Calculated properties

formula, space group, functional, lowest optical-branch frequency at the BZ center (negative for an imaginary mode) [1/cm]
Pd1 Sb3 Ti2, P-4m2, PBEsol, 59.53